| compound | system | functional | remark | electron affinity [eV] |
|---|---|---|---|---|
| SnSe2 | sheet, constrained to the ZrSe2 lattice | PBE0@PBE | - | 4.6 |
| Hf3TiSe8 | sheet, +0.5% uniaxial strain in its plane, at right angles to a shortest lattice vector | PBEsol | - | 5.3 |
| SbNbC2 | sheet, in-plane uniaxial ε = +2.4%, ⊥ shortest lattice translation | PBE+SOC | doubtful | 5.0 |
| HgBr2 | sheet | HSE06 | - | 4.4 |
| InSe | sheet | PBEsol | - | 4.3 |
| SnSb2Te4 | sheet, +3% biaxial strain in its plane | HSE06@PBE | - | 4.6 |
| SnPbSSe | sheet, biaxial in-plane strain ε = +2.25% | r²SCAN | doubtful | 2.6 |
| In2GaSb3S9 | sheet | LDA | doubtful | 4.6 |